Simulation summary

Q: What does DFT (PBEsol) give for the (11-20) surface of HgZnS2 (P3m1) (5.9 Å film)?
A: The ionization potential is 5.99 eV.

Task: estimate the MACE-MPA-0 (machine-learned potential) result for the neutral N vacancy (V$_{\mathrm{N}}$) (site 3 of 3) in Sc$_{4}$InN$_{5}$ (R$\bar{3}$m) (30-atom supercell, elemental reference states).
Answer: formation energy E$_{f}$ 3.63 eV